With r2SCAN+rVV10, we obtain for the etch step (*O)SiF3 + HF(g) + NH3(g) → *OH + NH3(g) + SiF4(g) (HF breaking the last Si-O back bond, with NH3 as the proton's relay; once the site has reacted with 2 HF) on a-SiO2 with a surface fluorine concentration of 4.1 at./nm² (Si center with bond distances of 1.56, 1.57 and 1.57 Å to F and 1.60 Å to O before reaction, 1.60 Å bond cleaved, 1.45 nm² simulation cell) (remark: this method missed its lab check on barriers; a barrierless path may exist; a higher saddle may lie on the way; one patch of a glass that a learned potential made; one site of one small amorphous model; the saddle covers only a later part of the step; the saddle covers only part of the step; the surface is metastable, as it has a lower form) a reverse barrier from the adsorbed products of 0.05 eV.